Within HSE06 hybrid DFT, monoclinic ordered CdS0.75Te0.125Se0.125 (space group Pm) is found to have an absorption edge at α = 10 μm⁻¹ of 3.420 eV, a reflectance at 589 nm of 19.69 %, an index of refraction at 589 nm of 2.594, an extinction coefficient k at 589 nm of 0.059, an index of refraction at 193 nm of 2.396 and an extinction coefficient k at 193 nm of 1.554. tetragonal BaAs2Nb2O9 (space group I4/mmm) was studied in rev-vdW-DF2, where its absorption edge at α = 10 μm⁻¹ equals 2.851 eV, its reflectance at 589 nm equals 25.15 %, its index of refraction at 589 nm equals 3.012, its extinction coefficient k at 589 nm equals 0.035, its index of refraction at 193 nm equals 1.858 and its extinction coefficient k at 193 nm equals 1.429. Within M08-HX, tetragonal CsTlSe (space group P4/nmm) is found to have an absorption edge at α = 10 μm⁻¹ of 4.124 eV, a reflectance at 589 nm of 15.19 %, an index of refraction at 589 nm of 2.278, an extinction coefficient k at 589 nm of 0.000, an index of refraction at 193 nm of 1.846 and an extinction coefficient k at 193 nm of 2.289. tetragonal RuCuC5N6O (space group I4mm) was studied in DD-RSH-CAM, where its absorption edge at α = 10 μm⁻¹ equals 7.422 eV, its reflectance at 589 nm equals 4.524 %, its index of refraction at 589 nm equals 1.540, its extinction coefficient k at 589 nm equals 0.000, its index of refraction at 193 nm equals 1.778 and its extinction coefficient k at 193 nm equals 0.012. Within r2SCAN meta-GGA, orthorhombic SrMgZnSb2 (space group Cmc21) is found to have an absorption edge at α = 10 μm⁻¹ of 1.965 eV, a reflectance at 589 nm of 44.39 %, an index of refraction at 589 nm of 4.876, an extinction coefficient k at 589 nm of 0.740, an index of refraction at 193 nm of 0.750 and an extinction coefficient k at 193 nm of 2.151. orthorhombic ordered In0.8Al0.2P0.8Sb0.2 (space group Imm2) (-3% (001) biaxial strain) was studied in r2SCAN meta-GGA, where its absorption edge at α = 10 μm⁻¹ equals 2.498 eV, its reflectance at 589 nm equals 31.57 %, its index of refraction at 589 nm equals 3.545, its index of refraction at 193 nm equals 1.217 and its extinction coefficient k at 193 nm equals 2.536. K2H4CoS2O10 (space group P-1) was studied in GGA-PBEsol, where its absorption edge at α = 10 μm⁻¹ equals 6.277 eV, its reflectance at 589 nm equals 7.258 %, its index of refraction at 589 nm equals 1.738, its extinction coefficient k at 589 nm equals 0.006, its index of refraction at 193 nm equals 1.858 and its extinction coefficient k at 193 nm equals 0.169. triclinic Cd3GeO4 (space group P1) (lattice fixed to that of Hg3GeO4) was studied in r2SCAN meta-GGA, where its absorption edge at α = 10 μm⁻¹ equals 2.354 eV, its reflectance at 589 nm equals 21.06 %, its index of refraction at 589 nm equals 2.689, its extinction coefficient k at 589 nm equals 0.131, its index of refraction at 193 nm equals 1.562 and its extinction coefficient k at 193 nm equals 0.735. chalcopyrite CuBSe2 (-3% (001) biaxial strain) was studied in HSE06 hybrid DFT, where its absorption edge at α = 10 μm⁻¹ equals 3.642 eV, its reflectance at 589 nm equals 23.43 %, its index of refraction at 589 nm equals 2.877, its extinction coefficient k at 589 nm equals 0.000, its index of refraction at 193 nm equals 2.301 and its extinction coefficient k at 193 nm equals 1.896. tetragonal Na2LiPSe4 (space group I-4) was studied in mBJ, where its absorption edge at α = 10 μm⁻¹ equals 3.908 eV, its reflectance at 589 nm equals 14.01 %, its index of refraction at 589 nm equals 2.196, its extinction coefficient k at 589 nm equals 0.000, its index of refraction at 193 nm equals 2.087 and its extinction coefficient k at 193 nm equals 0.528. Within SCAN+rVV10, AgHgS (space group Ima2) is found to have an absorption edge at α = 10 μm⁻¹ of 1.927 eV, a reflectance at 589 nm of 37.11 %, an index of refraction at 589 nm of 3.929, an extinction coefficient k at 589 nm of 0.835, an index of refraction at 193 nm of 1.523 and an extinction coefficient k at 193 nm of 1.750. trigonal SnZn7S7Se (space group P3m1) was studied in r2SCAN meta-GGA, where its absorption edge at α = 10 μm⁻¹ equals 2.824 eV, its reflectance at 589 nm equals 22.72 %, its index of refraction at 589 nm equals 2.813, its extinction coefficient k at 589 nm equals 0.144, its index of refraction at 193 nm equals 2.599 and its extinction coefficient k at 193 nm equals 2.006.